Crystal	Space group	System	Theory	Remark	Result
monoclinic HfO2	P21/c	As migration by the interstitial mechanism, path: the lowest for long-range travel within one plane, charge -1	r2SCAN	a rival form or path lies close; it may have changed its form; not checked against measurements	hopping barrier for (001) biaxial strain of -2% 1.903 eV
Cu	Fm-3m	He_i diffusion, at 1 bar He, assuming a dilute solution and no compound formation	RPBE + harmonic transition-state theory on rescaled r2SCAN geometries and vibrations	not checked against measurements; rough, as the barrier is comparable to kT	log10 P (permeability in atoms/m/s, T = 100 °C) -38.9; log10 P (permeability in atoms/m/s, T = 400 °C) -14.2; log10 P (permeability in atoms/m/s, T = 800 °C) -2.7